Simulation summary

| Formula | Space group | Case | Theory | Remark | Result |
|---|---|---|---|---|---|
| Cu2BeGeS4 | I-4, #82 | (001) biaxial strain, ε = -1.5% | rev-vdW-DF2 | - | median energy of the optical transitions 4.638 eV; energy relative to the unstrained cell 2.892 meV/atom; mean in-plane stress, positive in tension -1.767 GPa |
| PtTiSr2O6 | Fm-3m, #225 | - | PBEsol | - | median energy of the optical transitions 5.560 eV |
| Rb2GeBr3Cl2I | Cm, #8 | Cm site ordering, fraction of unlike pairs = 60% | optB88-vdW | - | median energy of the optical transitions 6.420 eV |
| α-SeO2 | - | ε = -3.6% along [100], all other strain components zero | rev-vdW-DF2 | - | median energy of the optical transitions 6.202 eV; energy relative to the unstrained cell 2.998 meV/atom; uniaxial stress, positive in tension -1.438 GPa |
| orthorhombic perovskite InBiO3 | Pna21, #33 | (100) biaxial strain, ε = +2.25% | HSE06+BSE | - | median energy of the optical transitions 5.752 eV |
| ZrTeF2 | Pmmn | on the lattice of ThTeF2 | r2SCAN | - | median energy of the optical transitions 2.477 eV |
| PbSrPI | Pmm2, #25 | - | rVV10 | - | median energy of the optical transitions 3.374 eV |
| BaSrLaBiO6 | Cm | - | r2SCAN | - | median energy of the optical transitions 7.828 eV |
| AgH2OCl | Pmma, #51 | - | MGGAC | - | median energy of the optical transitions 9.841 eV |
| double perovskite MoMgBa2O6 | - | - | PBEsol | doubtful | median energy of the optical transitions 7.665 eV |
| tetragonal BiOBr | P4/nmm, #129 | (001) biaxial strain, ε = -3% | LDA | - | median energy of the optical transitions 5.458 eV; hole mass (harmonic mean over directions) 1.198 m_e |
| HfY2MgO6 | R3, #146 | - | MS0 | - | median energy of the optical transitions 9.830 eV |